{"formula": "TlF", "sg": "Pbcm", "case": "electrons", "xc": "r2SCAN+SOC", "Seebeck coefficient α for a doping density of 1e+18/cm³ at 600 K [μV K⁻¹]": -590, "Seebeck coefficient α for a doping density of 1e+19/cm³ at 600 K [μV K⁻¹]": -392, "Seebeck coefficient α for a doping density of 1e+20/cm³ at 600 K [μV K⁻¹]": -204, "Seebeck coefficient α for a doping density of 1e+21/cm³ at 600 K [μV K⁻¹]": -62}
{"formula": "spinel Sn3N4", "sg": "Fd-3m", "case": "holes", "xc": "HSE06+SOC", "Seebeck coefficient α for a doping density of 1e+18/cm³ at 600 K [μV K⁻¹]": 874, "Seebeck coefficient α for a doping density of 1e+19/cm³ at 600 K [μV K⁻¹]": 676, "Seebeck coefficient α for a doping density of 1e+20/cm³ at 600 K [μV K⁻¹]": 478, "Seebeck coefficient α for a doping density of 1e+21/cm³ at 600 K [μV K⁻¹]": 278}
{"formula": "MgZn3O4", "sg": "Cm", "case": "electrons", "xc": "r2SCAN+SOC", "Seebeck coefficient α for a doping density of 1e+18/cm³ at 600 K [μV K⁻¹]": -407, "Seebeck coefficient α for a doping density of 1e+19/cm³ at 600 K [μV K⁻¹]": -217, "Seebeck coefficient α for a doping density of 1e+20/cm³ at 600 K [μV K⁻¹]": -74}
{"formula": "orthorhombic Ca4Bi6O13", "sg": "No. 38", "case": "negative charge carriers (e⁻)", "xc": "HSE06+SOC", "Seebeck coefficient α for a doping density of 1e+18/cm³ at 600 K [μV K⁻¹]": -598, "Seebeck coefficient α for a doping density of 1e+19/cm³ at 600 K [μV K⁻¹]": -399, "Seebeck coefficient α for a doping density of 1e+20/cm³ at 600 K [μV K⁻¹]": -202, "Seebeck coefficient α for a doping density of 1e+21/cm³ at 600 K [μV K⁻¹]": -37}
{"formula": "orthorhombic BaAl2Te4", "sg": "No. 66", "case": "negative charge carriers (e⁻)", "xc": "r2SCAN+SOC", "Seebeck coefficient α for a doping density of 1e+18/cm³ at 600 K [μV K⁻¹]": -443, "Seebeck coefficient α for a doping density of 1e+19/cm³ at 600 K [μV K⁻¹]": -250, "Seebeck coefficient α for a doping density of 1e+20/cm³ at 600 K [μV K⁻¹]": -95}
{"formula": "hexagonal YMgIn", "sg": "No. 189", "case": "p-type carriers", "xc": "HSE06+SOC", "Seebeck coefficient α for a doping density of 1e+18/cm³ at 600 K [μV K⁻¹]": -19, "Seebeck coefficient α for a doping density of 1e+19/cm³ at 600 K [μV K⁻¹]": -19, "Seebeck coefficient α for a doping density of 1e+20/cm³ at 600 K [μV K⁻¹]": -17, "Seebeck coefficient α for a doping density of 1e+21/cm³ at 600 K [μV K⁻¹]": 37}
{"formula": "monoclinic Bi2InS4F", "sg": "No. 12", "case": "negative charge carriers (e⁻)", "xc": "HSE06+SOC", "Seebeck coefficient α for a doping density of 1e+18/cm³ at 600 K [μV K⁻¹]": -638, "Seebeck coefficient α for a doping density of 1e+19/cm³ at 600 K [μV K⁻¹]": -440, "Seebeck coefficient α for a doping density of 1e+20/cm³ at 600 K [μV K⁻¹]": -245, "Seebeck coefficient α for a doping density of 1e+21/cm³ at 600 K [μV K⁻¹]": -84}
{"formula": "triclinic C11H16N2O6Zn", "sg": "No. 1", "case": "negative charge carriers (e⁻)", "xc": "r2SCAN+SOC", "remark": "The electrons are so heavy that they may hop rather than move in bands, which the calculation assumes", "Seebeck coefficient α for a doping density of 1e+18/cm³ at 600 K [μV K⁻¹]": -752, "Seebeck coefficient α for a doping density of 1e+19/cm³ at 600 K [μV K⁻¹]": -554, "Seebeck coefficient α for a doping density of 1e+20/cm³ at 600 K [μV K⁻¹]": -354, "Seebeck coefficient α for a doping density of 1e+21/cm³ at 600 K [μV K⁻¹]": -146}
{"formula": "tetragonal Cu2MoSe4", "sg": "No. 121", "case": "negative charge carriers (e⁻)", "xc": "r2SCAN+SOC", "remark": "The undoped crystal's own electrons and holes change the coefficient by 10 μV/K or more up to 10¹⁹ per cm³ at 900 K, and the second set's often at heavier doping and lower temperature too. Those values hang on the gap, and on giving electrons and holes the same relaxation time. r2SCAN usually makes a gap too narrow. HSE06 gives these bands a gap of 1.51 eV", "Seebeck coefficient α for a doping density of 1e+18/cm³ at 600 K [μV K⁻¹]": -736, "Seebeck coefficient α for a doping density of 1e+19/cm³ at 600 K [μV K⁻¹]": -539, "Seebeck coefficient α for a doping density of 1e+20/cm³ at 600 K [μV K⁻¹]": -343, "Seebeck coefficient α for a doping density of 1e+21/cm³ at 600 K [μV K⁻¹]": -163}
{"formula": "rock-salt titanium carbide", "case": "p-type carriers", "xc": "r2SCAN+SOC", "remark": "The undoped crystal's own electrons and holes change the coefficient by 10 μV/K or more up to 10²¹ per cm³ at 300 K, up to 10²¹ at 600 K and up to 10²¹ at 900 K, and the second set's often at heavier doping and lower temperature too. Those values, of which some even have their sign reversed, hang on the overlap, and on giving electrons and holes the same relaxation time. r2SCAN can close a real gap. HSE06 gives these bands no gap", "Seebeck coefficient α for a doping density of 1e+18/cm³ at 600 K [μV K⁻¹]": -10, "Seebeck coefficient α for a doping density of 1e+19/cm³ at 600 K [μV K⁻¹]": -10, "Seebeck coefficient α for a doping density of 1e+20/cm³ at 600 K [μV K⁻¹]": -10, "Seebeck coefficient α for a doping density of 1e+21/cm³ at 600 K [μV K⁻¹]": -7}
{"formula": "SmCuSn", "sg": "P63mc", "case": "holes", "xc": "r2SCAN+SOC", "remark": "The undoped crystal's own electrons and holes change the coefficient by 10 μV/K or more up to 10²⁰ per cm³ at 300 K, up to 10²⁰ at 600 K and up to 10²¹ at 900 K, and the second set's often at heavier doping and lower temperature too. Those values, of which some even have their sign reversed, hang on the overlap, and on giving electrons and holes the same relaxation time. r2SCAN can close a real gap. In the DFT code and without spin-orbit coupling, HSE06 gives these bands no gap", "Seebeck coefficient α for a doping density of 1e+18/cm³ at 600 K [μV K⁻¹]": -28, "Seebeck coefficient α for a doping density of 1e+19/cm³ at 600 K [μV K⁻¹]": -28, "Seebeck coefficient α for a doping density of 1e+20/cm³ at 600 K [μV K⁻¹]": -26, "Seebeck coefficient α for a doping density of 1e+21/cm³ at 600 K [μV K⁻¹]": 14}
{"formula": "tetragonal Ag2CuPS4", "sg": "No. 82", "case": "negative charge carriers (e⁻)", "xc": "r2SCAN+SOC", "Seebeck coefficient α for a doping density of 1e+18/cm³ at 600 K [μV K⁻¹]": -403, "Seebeck coefficient α for a doping density of 1e+19/cm³ at 600 K [μV K⁻¹]": -215, "Seebeck coefficient α for a doping density of 1e+20/cm³ at 600 K [μV K⁻¹]": -90, "Seebeck coefficient α for a doping density of 1e+21/cm³ at 600 K [μV K⁻¹]": -86}
{"formula": "monoclinic Sn2SiF8", "sg": "No. 12", "case": "p-type carriers", "xc": "r2SCAN+SOC", "Seebeck coefficient α for a doping density of 1e+18/cm³ at 600 K [μV K⁻¹]": 786, "Seebeck coefficient α for a doping density of 1e+19/cm³ at 600 K [μV K⁻¹]": 587, "Seebeck coefficient α for a doping density of 1e+20/cm³ at 600 K [μV K⁻¹]": 388, "Seebeck coefficient α for a doping density of 1e+21/cm³ at 600 K [μV K⁻¹]": 188}
{"formula": "tetragonal zirconium germanate (ZrGeO4)", "sg": "No. 141", "case": "negative charge carriers (e⁻)", "xc": "r2SCAN+SOC", "Seebeck coefficient α for a doping density of 1e+18/cm³ at 600 K [μV K⁻¹]": -574, "Seebeck coefficient α for a doping density of 1e+19/cm³ at 600 K [μV K⁻¹]": -379, "Seebeck coefficient α for a doping density of 1e+20/cm³ at 600 K [μV K⁻¹]": -206, "Seebeck coefficient α for a doping density of 1e+21/cm³ at 600 K [μV K⁻¹]": -129}
{"formula": "orthorhombic Ga5As2PS3", "sg": "No. 25", "case": "negative charge carriers (e⁻)", "xc": "HSE06+SOC", "Seebeck coefficient α for a doping density of 1e+18/cm³ at 600 K [μV K⁻¹]": -436, "Seebeck coefficient α for a doping density of 1e+19/cm³ at 600 K [μV K⁻¹]": -251, "Seebeck coefficient α for a doping density of 1e+20/cm³ at 600 K [μV K⁻¹]": -114}
{"formula": "K2O2", "sg": "Cmce", "case": "electrons", "xc": "HSE06+SOC", "Seebeck coefficient α for a doping density of 1e+18/cm³ at 600 K [μV K⁻¹]": -661, "Seebeck coefficient α for a doping density of 1e+19/cm³ at 600 K [μV K⁻¹]": -463, "Seebeck coefficient α for a doping density of 1e+20/cm³ at 600 K [μV K⁻¹]": -268, "Seebeck coefficient α for a doping density of 1e+21/cm³ at 600 K [μV K⁻¹]": -96}